Calculated properties

At the Meep, on r2SCAN level, Zr2SnN (P63/mmc) shows an extinction ratio of the wire grid at 365 nm of 25.6 dB and an optical transmission through the wire-grid polarizer (WGP) at 365 nm of 66 %.
At the Meep, on r2SCAN level, SrZn2Ge2 (I4/mmm) shows an extinction ratio of the wire grid at 365 nm of 33.6 dB and an optical transmission through the wire-grid polarizer (WGP) at 365 nm of 67 %.
At the Meep, on PBEsol level, Sc3As2S (Immm) (gap: HSE06, wavelength: 365, period: 100, width: 30, height: 150) shows an extinction ratio of the wire grid at 365 nm of 27.4 dB and an optical transmission through the wire-grid polarizer (WGP) at 365 nm of 65 %.
According to Meep, on r2SCAN, TmSc2Bi (Cmcm) has an extinction ratio of the wire grid at 365 nm of 28.6 dB and an optical transmission through the wire-grid polarizer (WGP) at 365 nm of 65 %.
According to Meep, on r2SCAN, ZnSc3N2 (P63/mmc) has an extinction ratio of the wire grid at 365 nm of 15.6 dB and an optical transmission through the wire-grid polarizer (WGP) at 365 nm of 67 %.
According to Meep, on r2SCAN with the gap of HSE06, Ba4NdIr3O12 (C2/m) has an extinction ratio of the wire grid at 365 nm of 2.2 dB and an optical transmission through the wire-grid polarizer (WGP) at 365 nm of 67 %.
At the Meep, on r2SCAN with the gap of HSE06 level, TiNb3O6 (R-3) shows an extinction ratio of the wire grid at 365 nm of 20.1 dB and an optical transmission through the wire-grid polarizer (WGP) at 365 nm of 70 %.
At the Meep, on r2SCAN+rVV10 level, Ni3Be2Si (P-3m1) shows an extinction ratio of the wire grid at 365 nm of 15.3 dB and an optical transmission through the wire-grid polarizer (WGP) at 365 nm of 64 %.
At the an index that was given by hand level, Bi2TeS5 (Cmcm) (gap: HSE06, wavelength: 365, period: 100, width: 30, height: 150) (remark: with an index that was given by hand) shows an extinction ratio of the wire grid at 365 nm of 29.1 dB, an optical transmission through the wire-grid polarizer (WGP) at 365 nm of 66 %, a film refractive index at 365 nm of 2.50 and an imaginary refractive index k of the film at 365 nm of 2.59.
At the Meep, on r2SCAN+U with the gap of HSE06 level, Cu2WO5 (C2/m) shows an extinction ratio of the wire grid at 365 nm of 0.6 dB and an optical transmission through the wire-grid polarizer (WGP) at 365 nm of 95 %.
According to Meep, on r2SCAN+U with the gap of HSE06, La2MgNiO6 (R-3) has an extinction ratio of the wire grid at 365 nm of 8.8 dB and an optical transmission through the wire-grid polarizer (WGP) at 365 nm of 83 %.
According to Meep, on r2SCAN+rVV10, La4BiTe7 (P-42m) has an extinction ratio of the wire grid at 365 nm of 28.2 dB and an optical transmission through the wire-grid polarizer (WGP) at 365 nm of 66 %.
At the Meep, on r2SCAN level, Y4HfN5 (I4) shows an extinction ratio of the wire grid at 365 nm of 12.3 dB and an optical transmission through the wire-grid polarizer (WGP) at 365 nm of 75 %.
According to Meep, on r2SCAN, AgCdSb (F-43m) has an extinction ratio of the wire grid at 365 nm of 28.4 dB and an optical transmission through the wire-grid polarizer (WGP) at 365 nm of 70 %.
According to Meep, on PBEsol, CoNiSi4 (R-3m) (gap: HSE06, wavelength: 365, period: 100, width: 30, height: 150) has an extinction ratio of the wire grid at 365 nm of 34.3 dB and an optical transmission through the wire-grid polarizer (WGP) at 365 nm of 64 %.
At the Meep, on r2SCAN level, GdZnGa (P63/mmc) shows an extinction ratio of the wire grid at 365 nm of 27.0 dB and an optical transmission through the wire-grid polarizer (WGP) at 365 nm of 65 %.
At the Meep, on r2SCAN+rVV10 level, Y4N3 (R-3m) shows an extinction ratio of the wire grid at 365 nm of 8.5 dB and an optical transmission through the wire-grid polarizer (WGP) at 365 nm of 77 %.
According to Meep, on r2SCAN, Cu3Mn3Te8 (R-3m) has an extinction ratio of the wire grid at 365 nm of 14.3 dB and an optical transmission through the wire-grid polarizer (WGP) at 365 nm of 64 %.
According to Meep, on r2SCAN, Y3ZrN4 (Cmmm) has an extinction ratio of the wire grid at 365 nm of 13.0 dB and an optical transmission through the wire-grid polarizer (WGP) at 365 nm of 73 %.
According to Meep, on r2SCAN with the gap of HSE06, SnGe2Si (I-42d) has an extinction ratio of the wire grid at 365 nm of 52.3 dB and an optical transmission through the wire-grid polarizer (WGP) at 365 nm of 55 %.
At the Meep, on r2SCAN level, Hf3CoGe3 (C2/m) shows an extinction ratio of the wire grid at 365 nm of 33.1 dB and an optical transmission through the wire-grid polarizer (WGP) at 365 nm of 64 %.
According to Meep, on r2SCAN, beta-WB (Cmcm) has an extinction ratio of the wire grid at 365 nm of 25.9 dB and an optical transmission through the wire-grid polarizer (WGP) at 365 nm of 66 %.